DFT results

formula  symmetry  case  theory  remark  result
AlN(0001), with NH2 on three in four of the top Al atoms and NH3 on the rest  -  band of the umbrella of NH3 bonded to Al (3 modes per cell), 1.0 nm² cell  GGA-PBEsol  the slab has an unscreened polarization field  intensity-weighted mean harmonic frequency 1220 cm⁻¹
reaction Ni(Me-amd)2(g) → Ni(s) + 2 CH3NCCH2(g) + 2 HCN(g) + 3 H2(g)  -  Me-amd: N,N'-dimethylacetamidinate  r2SCAN+rVV10//rev-vdW-DF2  this method missed its lab check, putting depositions too far uphill  ΔE_rxn (electronic) 6.86 eV; Gibbs free energy of reaction at 200 °C and 1 bar partial pressure of each gas 1.74 eV; Gibbs free energy of reaction at 300 °C and 1 bar partial pressure of each gas 0.87 eV; Gibbs free energy of reaction at 400 °C and 1 bar partial pressure of each gas -0.01 eV
HfF4(100) plus one HfF4 unit  -  reaction Hf(NH3)2* + 4 F* → HfF4(NH3)2(g) at the added Hf atom (originally bonded to 6 F), 1.52 nm² surface cell  rev-vdW-DF2//r2SCAN+rVV10  not checked against measurements  energy change on desorption of the etch product 2.53 eV
gas-phase reaction Al(CH3CH(CH2)CH3)Br2 → AlHBr2 + CH3C(CH2)CH3  -  -  r2SCAN+rVV10//PBE0-D3(BJ)  the same calculation in ωB97M-V missed its lab check  enthalpy of reaction at 298 K 117.9 kJ/mol
Al on Zn's site with added H near the interface of amorphous HfO2 on amorphous InGaZn4O7  -  0.1 Å into the amorphous InGaZn4O7 from interface 1  HSE06 hybrid DFT  one site in one model; binding against interstitial H probably comes from the glass's unlike sites, not an attraction; not checked against measurements  binding energy (positive if bound) relative to interstitial H 5.8 Å into the amorphous InGaZn4O7, Fermi level at mid-gap of amorphous InGaZn4O7 0.47 eV
Y,F-codoped polar orthorhombic ZrO2 (Pca2₁) with Y on 6.25% of cation sites and F on 3.12% of anion sites  -  fully relaxed Zr30Y2O62F2 supercell, one special quasi-random structure  r2SCAN+rVV10  -  average Bader charge of Y 2.26 e; average Bader charge of Zr 2.69 e; average Bader charge of O -1.35 e; average Bader charge of F -0.82 e
unimolecular decomposition ZrCl4(OH2)⁻ → Cl + ZrCl3(OH2)⁻ in vacuum  -  -  ωB97M-V//ωB97X-D3(BJ)  not checked against measurements; a ground state's spin is unsure  fragmentation energy at 0 K 5.14 eV
wurtzite AlN co-doped with Ca (4.17% of cation sites) and Hf (4.17% of cation sites)  -  fully relaxed Al44Ca2Hf2N48 supercell, one special quasi-random structure  HSE06 hybrid DFT  the same calculation in r2SCAN+rVV10 missed its lab check  electromechanical coupling coefficient k_t² 9.5 %
SiI3CH3 adsorbed on the Si-terminated TiSi(210) surface (b < c < a)  -  -  r2SCAN+rVV10//rev-vdW-DF2  the same calculation in rev-vdW-DF2 missed its lab check on binding energies; an adsorbate has partly split; some starts fell apart, so it may be short-lived  harmonic-oscillator adsorption free energy at 10 Pa, 200 °C -0.53 eV; harmonic-oscillator adsorption free energy at 10 Pa, 300 °C -0.27 eV; harmonic-oscillator adsorption free energy at 10 Pa, 400 °C -0.01 eV
Mo_Al at the Σ3 (112)[1-10] STGB in CsCl-type NiAl  -  substituted for Al where the boundary is most open, one solute atom per 0.80 nm² of grain boundary  r2SCAN meta-GGA  not checked against measurements  segregation energy from substitutional solution in the NiAl bulk (negative when the solute is bound) -0.15 eV
m-hafnium oxide  -  hydrogen-nitrogen pair (H_i–N_i), M_tot = 1 μ_B at q = +1, M_tot = 0 μ_B at q = 0, metastable state at q = +1  HSE06 hybrid DFT  one charge is never the lowest (negative U)  (+/0) charge transition level above the VBM 1.38 eV; (+/0) charge transition level below the CBM 4.34 eV
substitutional nitrogen impurity (N_O) in amorphous In-Ga-Zn-O of composition In:Ga:Zn = 5:1:3  -  -  DD-PBE0  a learned potential made the glass; not checked against measurements, and a related check on crystals missed  σ[ε(+1/-1)], site-to-site 0.27 eV; width (standard deviation) of the distribution over sites of VBM-referenced (+1/-1) transition levels 0.24 eV
ruthenium aluminide  Pm-3m  helium interstitial, energetically preferred site, He with 2 Ru and 4 Al neighbors  r2SCAN meta-GGA  -  d_min(He-Ru) 1.82 angstrom; d_min(He-Al) 2.26 angstrom; He offset from the nearest ideal Ru position 1.49 angstrom
wurtzite gallium nitride  -  arsenic-hydrogen pair (As_N–H_i), charge +1, Cs symmetry, local vibrational mode: the highest of 4, mainly a stretch of N-H  RPBE at r2SCAN's lattice  -  vibrational wavenumber in the harmonic approximation using a cell with 72 sites and a single k point 2913 cm⁻¹
SiC  P63mc  single Shockley stacking fault (3,1) on (0001), 4H polytype, Zhdanov numbers counted towards the Si face, under 3% compressive strain along the plane's normal, counting the work against that constant stress  LDA on r2SCAN geometries  -  electron potential-energy step across the fault, towards the cation face -0.007 eV
polar orthorhombic (Pca21) ZrO2 with Al on 6.25% of the cation sites, Ga on 6.25% of the cation sites and compensating vacancies on 3.12% of the O sites  -  stress-free, one quasi-random Zr28Al2Ga2O62 cell, single domain, axis 1 the long one and 3 along the polarization as counted from fluorite  HSE06 hybrid DFT  not checked against measurements; the polar phase is strongly distorted  elastic stiffness C44 66 GPa; elastic stiffness C55 41 GPa; elastic stiffness C66 64 GPa